{"compound": "InGaZnO4 in a low-density amorphous state at 5.53 g/cm³", "system": "O atom (bonded to 2 Ga and 1 Zn; 3.16 Å from the defect) at an O vacancy (charge +2; the missing O was bonded to 1 In, 1 Ga and 2 Zn; nearest metals Ga at 2.4 Å, In at 2.5 Å, Zn at 2.5 Å, Zn at 2.8 Å and Ga at 3.2 Å)", "method": "HSE06 on r2SCAN geometries", "remark": "such values missed their lab check; a learned potential made the glass", "¹⁷O quadrupole coupling C_Q (eQV_zz/h) [MHz]": 5.63}